DFT results

crystal & system & method & remark & result \\
\hline
amorphous SiO2 surface with an OH density of 4.1 nm⁻² & reaction O-[C6H15Si]* + Ru(EtCp)2 → O-Ru(EtCp)* + [C6H15Si]EtCp (Ru(EtCp)2 = bis(ethylcyclopentadienyl)ruthenium) at a full inhibitor layer of butyl(dimethylamino)dimethylsilane (bound by SiMe2(nBu)(NMe2) + H* → SiC6H15* + C2H7N; 2.1 per nm²), less one molecule per cell,, 1.45 nm² cell & HSE06-D3(BJ)//r2SCAN+rVV10 & not checked against measurements; a higher saddle may lie on the way; from a constrained structure, not a true saddle; one patch of a glass that a learned potential made; the slab has a lower form & E_TS relative to the separated reactants 3.20 eV; energy barrier with respect to the adsorbed state 4.36 eV \\
bare TiN(100) & reaction [C6H13S]* + Ru(tmm)(CO)3 → [C6H13S]Ru(tmm)(CO)2* + CO (Ru(tmm)(CO)3 = tricarbonyl(trimethylenemethane)ruthenium) at a full inhibitor layer of hexanethiol (bound by HexSH → C6H13S* + ½ H2; 5.6 per nm²), less one molecule per cell,, 1.78 nm² cell & r2SCAN+rVV10 & not checked against measurements; a higher saddle may lie on the way; an unconfirmed saddle; other bonds change too & E_TS relative to the separated reactants 2.40 eV \\
amorphous HfO2 surface with an OH density of 6.7 nm⁻² & reaction O-H* + Ru(EtCp)2 → O-Ru(EtCp)* + EtCpH (Ru(EtCp)2 = bis(ethylcyclopentadienyl)ruthenium) at a full inhibitor layer of acetylacetone (enol) (bound by Hacac + OH* → C5H7O2* + H2O; 3.3 per nm²), 1.19 nm² cell & optB88-vdW//r2SCAN+rVV10 & not checked against measurements; a higher saddle may lie on the way; a surface atom is drawn up, over an unknown barrier; an unconfirmed saddle; one patch of a glass that a learned potential made & E_TS relative to the separated reactants 2.98 eV; ΔE_TS, inhibited minus uninhibited surface, each at its best site 2.58 eV \\
bare tungsten(110) & reaction HfCp(NMe2)3 → Hf(C5H5)(NMe2)2* + NMe2* (HfCp(NMe2)3 = (cyclopentadienyl)tris(dimethylamido)hafnium) at a full inhibitor layer of 1-hexyne (bound by BuCCH → C6H9* + ½ H2; 5.4 per nm²), 1.48 nm² cell & rev-vdW-DF2//r2SCAN+rVV10 & not checked against measurements; from a constrained structure, not a true saddle & E_TS relative to the separated reactants 9.56 eV; energy barrier with respect to the adsorbed state 10.09 eV; ΔE_TS, inhibited minus uninhibited surface, each at its best site 11.94 eV \\
non-crystalline Si3N4 with 4.3 surface NH2 and 4.3 surface NH per square nanometer & reaction [C11H19O2]* + MoO2Cl2 → Cl* + [C11H19O2]MoO2Cl at a full inhibitor layer of 2,2,6,6-tetramethyl-3,5-heptanedione (enol) (bound by Hthd + NH2* → C11H19O2* + NH3; 1.7 per nm²), 1.16 nm² cell & rev-vdW-DF2//r2SCAN+rVV10 & not checked against measurements; from a constrained structure, not a true saddle; its edge-sharing tetrahedra may be unusually reactive; one patch of a glass that a learned potential made; the slab has a lower form & E_TS relative to the separated reactants 2.98 eV; energy barrier with respect to the adsorbed state 3.34 eV \\
bare ruthenium(0001) & reaction HfCl4 → HfCl3* + Cl* at a full inhibitor layer of 3-hexyne (bound by hexyne → C6H9* + ½ H2; 3.2 per nm²), 1.57 nm² cell & r2SCAN+rVV10 & not checked against measurements; an unconfirmed saddle & E_TS relative to the separated reactants 0.48 eV; energy barrier with respect to the adsorbed state 0.96 eV; ΔE_TS, inhibited minus uninhibited surface, each at its best site 3.29 eV \\
amorphous Al2O3 with 7.2 OH per nm² & reaction [C2F3O2]* + Mo(CO)6 → [C2F3O2]Mo(CO)5* + CO at a full inhibitor layer of CF3COOH (bound by CF3COOH + OH* → C2O2F3* + H2O; 3.6 per nm²), less one molecule per cell,, 1.11 nm² cell & optB88-vdW//r2SCAN+rVV10 & not checked against measurements; one patch of a glass that a learned potential made; the slab has a lower form & E_TS relative to the separated reactants 0.32 eV; energy barrier with respect to the adsorbed state 1.48 eV; adsorbed-product state energy with respect to the isolated reactants 0.15 eV; net reaction energy with reactants and products at infinite separation 0.43 eV \\
a-MoO3 surface (4.1 OH nm⁻²) representing the native oxide of molybdenum & reaction Hf(NMe2)4 → Hf(NMe2)3* + NMe2* (Hf(NMe2)4 = tetrakis(dimethylamido)hafnium) at a full inhibitor layer of (dimethylamino)trimethylsilane (bound by SiMe3(NMe2) + H* → SiC3H9* + C2H7N; 2.7 per nm²), less one molecule per cell,, 1.46 nm² cell & optB88-vdW//r2SCAN+rVV10 & not checked against measurements; from a constrained structure, not a true saddle; one patch of a glass that a learned potential made & E_TS relative to the separated reactants -0.58 eV; ΔE_TS, inhibited minus uninhibited surface, each at its best site 0.79 eV \\